compound  symmetry  system  functional  remark  average electron effective mass [m_e]  observed
monoclinic HfWO₅  Pm  +1.2% [010]/[001] shear strain  DFT (r2SCAN)  -  0.75  -
monoclinic HfZrO₄ (HZO)  P2₁/c  +3.38% [001]/[010] shear strain  DFT-PBE  doubtful  0.76  -
orthorhombic RbBaI₃  Pnma  -  DFT-PBEsol  -  1.00  -
monoclinic In₂Ga₃AlN₆  Cm  ε_biax = +0.75% in the (100) plane  BLYP  -  0.13  -
Mo₂SSe₃  -  two-dimensional structure, biaxial strain ε∥ = +1.5%  DFT-PBE  -  0.46  -
triclinic Ag₂PbP₂O₇ (silver lead pyrophosphate)  P1̄  -  DFT-PBEsol  -  1.39  -
trigonal W₄Se₇Te  P3m1  ε_biax = -1.5% in the (0001) plane  GFN1-xTB (tight binding)  -  0.49  -
monoclinic AlNbO4  C2/m  -  DFT-PBE  doubtful  1.40  -
trigonal C₅Si  P3m1  ε_biax = -1.5% in the (0001) plane  DFT-PBEsol  -  0.41  -
rhombohedral Li₁₆Ta₂N₈O  R3̄  -  DFT-PBE  -  0.80  -
cubic Ba₂ZrSnO₆  Fm3̄m  -  DFT (r2SCAN)  -  0.45  -
orthorhombic VOF₃ (vanadium(V) oxyfluoride)  Pnc2  ε_biax = -1.5% in the (100) plane  PBE+D3(BJ)  doubtful  5.14  -
tetragonal Zr₃Ti₂O₁₀  I4/mmm  -  WC  doubtful  2.16  -
rock-salt sodium iodide  -  -  GLLB-SC  -  0.31  -
orthorhombic Ba₂SrTi₃O₉  Amm2  ε_biax = -1% in the (001) plane  DFT-PBEsol  -  0.61  -
tetragonal AgInS₂ (silver indium sulfide)  I4̄2d  keeping the AgInSe₂ lattice  DFT-PBE  doubtful: the gap is so narrow that the bands may be inverted  0.06  -
monoclinic In₃GaAlN₅  Cm  -  DFT (LDA)  -  0.11  -
tetragonal Ti₃Pt₃Ge₂Si  I4̄m2  -  DFT-PBE  doubtful  0.56  -
trigonal GeSi₂  P3̄m1  +2.4% uniaxial strain parallel to [11̄00]  DFT-PBEsol  -  0.28  -
monoclinic YSc₄GaN₆  Cm  -  AM05  doubtful: the gap is so narrow that the bands may be inverted  0.21  -
trigonal ScGe₂SbTe₅  P3m1  ε_biax = -0.75% in the (0001) plane  DFT (LDA)  doubtful  0.48  -
α-sodium azide  -  under 3 GPa  GLLB-SC  -  1.39  -
orthorhombic SnSiO₄  Pmn2₁  ε_biax = -0.5% in the (001) plane  DFT-PBE  -  0.29  -
rhombohedral LiInS₂ (lithium thioindate)  R3m  -  optB88-vdW  -  0.18  -
rhombohedral Ge₃Sn₃N₈  R3̄m  ε_biax = -2% in the (112̄0) plane  DFT-PBEsol  -  0.17  -
SiC  P3m1  -  DFT-PBE  -  0.35  SiC (α, wurtzite, P63mc): electron mass = 0.6 m_e
cubic Ba₂TiPbO₆  Fm3̄m  -  PW91  -  0.37  -
orthorhombic Si₂N₂O (disilicon dinitride oxide)  Cmc2₁  under 10 GPa  DFT-PBEsol  -  0.46  -
tetragonal NaLaTi₂O₆ (sodium lanthanum titanate)  I4̄2m  -  DFT-PBEsol  -  0.70  -
trigonal RbAgI₂  P3̄m1  keeping the RbAgBr₂ lattice  DFT-PBEsol  -  0.48  -
La4HfZr2O12  R-3  +2% uniaxial strain along [11-20]  DFT-PBE  -  1.30  -
PbSe (lead selenide)  -  two-dimensional structure, uniaxial ΔL/L0 = -1% along the in-plane direction orthogonal to a shortest lattice vector  revPBE  -  0.12  -